compound	space group	functional	atomic volume [Å^3/atom]
P₄Se₃S₃Br₆	No. 146	r²SCAN+D4	33
MnTiF6	R-3	PBE	16
Y₂Pt₃Si	No. 11	r2SCAN	19
BeMn₂Si₂O₇	No. 4	r²SCAN+U+rVV10	11
Ba₂SmReO₆	No. 225	PBE	16
LuCoSi	No. 194	r2SCAN	16
FeRhF₈	No. 12	r²SCAN+U	15
LuScCuZn	No. 129	PBEsol	18